According to HSE06, Sc$_{2}$In$_{3}$AlN$_{6}$ (space group P2/m) has a calculated largest gap near E$_{F}$ of 2.055 eV and a calculated HOMO-LUMO energy gap ΔE$_{HL}$ of 2.055 eV.
At the N12 level, neutral molybdenum on the tellurium site (site 1 of 3) in ordered MoS$_{1.25}$Te$_{0.75}$ (space group Pm) (supercell of 24 atoms) shows a calculated largest gap near E$_{F}$ of 0.230 eV and a calculated HOMO-LUMO energy gap ΔE$_{HL}$ of 0.000 eV.
At the TASK level, a neutral native sulfur interstitial in Tl$_{2}$PbHfS$_{4}$ (space group C2/c) (supercell of 32 atoms) shows a calculated largest gap near E$_{F}$ of 2.117 eV and a calculated HOMO-LUMO energy gap ΔE$_{HL}$ of 2.117 eV.
According to optB86b-vdW, neutral antimony on the phosphorus site in Ga$_{6}$P$_{2}$As$_{3}$Sb (space group Pmm2) (supercell of 24 atoms) has a calculated largest gap near E$_{F}$ of 0.263 eV and a calculated HOMO-LUMO energy gap ΔE$_{HL}$ of 0.263 eV.